Calculated properties

Q: What does HSE06@PBE give for ordered Ge1.5Si1.5N4 [P-6]?
A: The calculated bandgap energy is 4.48 eV.

Task: estimate the PBE result for K2PtSeS [Pmmm] (remark: without LO-TO splitting).
Answer: highest-frequency Γ mode without LO–TO splitting 324 cm^-1

Q: What does r²SCAN give for Ni8Ge3Si [Pmm2] (-0.75% uniaxial strain along [010])?
A: The DOS near EF (about ±0.4 eV) is 0.530 states/eV per atom, the strain energy per atom is 0.560 meV/atom and the uniaxial stress (+ tensile, − compressive) is -2.100 GPa.

Task: estimate the HSE06 result for GeSi5C6 [P3m1].
Answer: calculated bandgap energy 2.67 eV

Task: estimate the PBEsol result for the Ru-Rh compound RuRh [P-6m2].
Answer: DOS near EF (about ±0.2 eV) 1.075 states/eV per atom, mean magnitude of the group velocity on the Fermi surface 4.745 10⁵ m/s and energy per atom referenced to the CuPt-type structure -26.27 meV/atom

Task: estimate the PBEsol result for a free-standing 2D crystal of NbTeSe.
Answer: wavenumber of the lowest-lying optical phonon at the Brillouin zone centre (negative if imaginary) 105.3 cm^-1

Q: What does MACE-MPA-0 (machine-learned potential) give for La2HfN2Se2 [P-6m2]?
A: The formation enthalpy is -1.25 eV atom⁻¹.

Q: What does PBEsol give for KAs4O6I [P6/mmm]?
A: The wavenumber of the lowest-lying optical phonon at the Brillouin zone centre (negative if imaginary) is 38.67 cm^-1.

Task: estimate the PBEsol result for LaYAl2O6 [R32] (-1.2% biaxial strain in the (0001) plane) (remark: doubtful).
Answer: me* 1.18 m₀

Q: What does MACE-MPA-0 (machine-learned potential) give for the zinc copper rhodium oxide ZnCuRh4O8 [F-43m]?
A: The formation enthalpy is -0.94 eV atom⁻¹.

Q: What does HSE03 give for the barium lead titanium oxide BaPbTi2O6 [Amm2] ((001) biaxial strain, ε = -0.75%)?
A: The calculated bandgap energy is 3.24 eV.

Q: What does LDA give for Co7Ge2Si2 [P3m1]?
A: The DOS near EF (about ±0.4 eV) is 1.073 states/eV per atom, the degree of spin polarisation around EF is -11.74 % and the largest atomic spin magnetic moment is 0.487 μ_B.